DFT results

We ran r2SCANh on NaCaBe$_{2}$(BO$_{3}$)$_{2}$F (#9) (remark: without LO-TO splitting) and found that its top zone-centre optical mode is 1317 cm^-1. When GaAl$_{2}$Sb$_{3}$ (#9) is calculated with r2SCANh (remark: without LO-TO splitting), the top zone-centre optical mode is 325 cm^-1. When Sc$_{2}$In$_{4}$O$_{9}$ (#165) is calculated with r2SCANh (remark: without LO-TO splitting), the top zone-centre optical mode is 656 cm^-1. We ran DFT (r2SCAN) on Sc$_{2}$Zr$_{5}$O$_{13}$ (#146) (remark: without LO-TO splitting) and found that its top zone-centre optical mode is 753 cm^-1.